Computed values

| Formula | Case | Functional | Remark | Result |
|---|---|---|---|---|
| structural model 2 of the Si(001)/SiO$_{2}$ interface | Si dangling bond (backed by three Si, a model of the Pb1 centre) near the interface, 1.1 Å into the Si from interface 2, total charge 0, reaction: Si• + HF → Si-F + H | LC-ωPBE | one path at one site in one model; the released atom ends up bonded, not free; an end point may not be fully relaxed; the products have a lower arrangement; not checked against measurements | reverse barrier 1.62 eV; reaction energy (final less initial state) -0.09 eV |
| ZrO$_{2}$, polar orthorhombic Pca21 structure, O sublattice 3.12% vacant with no charge compensation | (001) film at 0% biaxial strain, Zr32O62 cell, lowest unconstrained path found for polarization reversal in 32 formula units | HSE06 on r2SCAN+rVV10 geometries | not checked against measurements; a path that begins at a vacancy wasn't tried | switching barrier 40.4 meV per formula unit |